First-principles data

a free-standing (011) film of 8 cation layers cut from polar orthorhombic (Pca21) HfO2, polar axis c, with 3 × (O replaced by 2 F) on each face per 37 Å² cell by one-shot HSE06 on r2SCAN+rVV10 orbitals and geometries (remark: this method missed its lab check; the k-mesh can miss a band edge) → IP (bulk VBM, P⁺ surface) 9.15 eV, ionization energy from the bulk VBM at the negative polar surface 10.30 eV
vacuum-separated ZrO₂ (001) slab containing 3 cation planes and constructed from the non-centrosymmetric orthorhombic structure (space group Pca2_1), polar axis along c, 1×2 supercell, 1 O²⁻ transferred from the negative to the positive surface per 53 Å² by one-shot HSE06 on r2SCAN+rVV10 orbitals and geometries (remark: not checked against measurements; it may have no barrier to the lower form; only metastable; the k-mesh can miss a band edge) → ionization energy at the positive polar face 8.56 eV, ionization potential of the negatively polarized surface 7.86 eV, electron affinity χ of the positively poled surface 4.00 eV, E_vac − E_CBM at the negative polar face 3.31 eV, calculated VBM–CBM gap (counting any surface states) 4.6 eV
isolated slab with 6 metal-atom layers built from bulk P42/nmc Hf₀.₅Zr₀.₅O₂ in the (001) orientation, indices based on a 3.6 × 3.6 × 5.2 Å unit cell, alternating Hf/Zr layers, 2 extra O (peroxo) per 26 Å² on each side by r2SCAN+rVV10 (remark: the same calculation in HSE06 missed its lab check; the k-mesh can miss a band edge) → bulk-referenced ionization potential (average of the two surfaces) 9.40 eV